First-principles data

Crystal & Space group & Case & Theory & Surface formation energy [J m-2] \\
\hline
ScSnTe (101) surface & P4/nmm & thickness t = 11.1 Å & PET-MAD-S 1.6 (machine-learned potential) & 0.72 \\
Ti4IrAu & P4/mmm & (110) surface, 4.3 Å film & r2SCAN & 2.09 \\
KCuO2 (100) surface & Cmcm & thickness t = 8.9 Å & r2SCAN & 0.28 \\
AgSbS2 (100) surface & P4mm & thickness t = 5.5 Å & PBEsol & 0.20 \\